SiCl4 on an amorphous InGaZnO4 film surface with [OH] = 6.9 nm⁻², coverage 0.86 per nm², reacted: split into SiCl3 (on O) and Cl (on Ga), 1 Si-Cl bond opened by RPBE-D3//r2SCAN+rVV10 (remark: not checked against measurements; one small patch, and a learned potential made the glass; the surface is metastable, as it has a lower form; other products may be lower) => adsorption energy of the reacted state relative to the gas-phase molecule (negative if exothermic) -1.85 eV
SF4 on unpassivated, bare Ir(111), molecular adsorbate, areal density 0.98 nm⁻² by r2SCAN+rVV10 (remark: this method missed its lab check; at best metastable, as a reacted form is lower in r2SCAN+rVV10) => binding energy to the surface (negative if bound) -0.93 eV
Ti2N (space group P42/mnm, tetragonal), one O atom captured by the N monovacancy by r2SCAN+rVV10 on rescaled r2SCAN geometries (remark: not checked against measurements) => log₁₀ c_v for 50% O trapping at 100 °C (c_v in vacancies per host atom) -22.9, log₁₀ c_v for 50% O trapping at 400 °C (c_v in vacancies per host atom) -12.7, log₁₀ c_v for 50% O trapping at 800 °C (c_v in vacancies per host atom) -7.9
AlN, interstitial Ge (Ge_i), in the lowest-energy configuration along its migration path by DFT (PBEsol) (remark: a rival form or path lies close; not checked against measurements) => relaxation volume in charge state 0 22.9 Å3
gas-phase dissociative ionization e⁻ + HfCpMe3 → HfMe3⁺ + Cp + 2 e⁻ by r2SCAN-D4//ωB97X-D3(BJ) (remark: not checked against measurements) => minimum energy thermochemically required for the reaction at 0 K 10.67 eV
the gas-phase reaction [Y(SiMe3)3]2 → 2 Y(SiMe3)3 by a collision-limit estimate on ωB97M(2)//PBE0-D3(BJ) (remark: not checked against measurements) => log10 of an upper bound on the high-pressure rate constant in s⁻¹ at 200 °C -18.7, log10 of an upper bound on the high-pressure rate constant in s⁻¹ at 300 °C -11.6, log10 of an upper bound on the high-pressure rate constant in s⁻¹ at 400 °C -6.7
SiH3SiH2SiH2(ads) → SiH3SiH2(ads) + SiH2(ads) on Mo3Si(110) with Si termination by r2SCAN+rVV10//rev-vdW-DF2 (remark: the same calculation in rev-vdW-DF2 missed its lab check; an adsorbate has partly split; further bonds break past the saddle) => activation barrier relative to the adsorbed reactant 0.24 eV
ZnO, H-S pair (H_i–S_O), charge +1, Cs symmetry, local vibrational mode: the 3rd highest of 4 found about its light atoms, a bend or wag of H across its bond to O by DFT (r2SCAN) (remark: further local modes may be missing) => Δω_harm (¹⁶O → ¹⁸O at an O site 0.98 Å from the defect H) -4.7 1/cm